First-principles data

Task: estimate the DFT (PBEsol) result for the band of the antisymmetric Si-O stretch of OH bonded to Si (mixed with the bend of OH bonded to Si; one mode per cell) at the reacting site before the step O-H* + (O)2Hf(C5H5)(NMe2)* → (O)3Hf(C5H5)* + HNMe2 (earlier: HfCp(NMe2)3 binds at O-H and loses NMe2 as HNMe2, then the grafted group loses NMe2 as HNMe2 to another O-H) on amorphous SiO$_{2}$ surface with 4.1 OH groups per nm² (cell area 1.5 nm²) (remark: not checked against measurements; one small patch, and a learned potential made the glass; rough, from few k-points).
Answer: infrared intensity (per cell, summed over both in-plane directions) 56 km/mol

Q: What does rev-vdW-DF2 give for the band of the antisymmetric deformation of CH3 bonded to N (12 modes per cell) at the reacting site after the step N-H* + Hf(NMe2)4 → N-Hf(NMe2)3* + HNMe2 on amorphous Si$_{3}$N$_{4}$ at surface coverages of 4.3 nm⁻² for NH$_{2}$ and 4.3 nm⁻² for NH (cell area 1.2 nm²) (remark: not checked against measurements; one small patch, and a learned potential made the glass; the product may have lower forms)?
A: The infrared intensity (per cell, field normal to the surface) is 15 km/mol.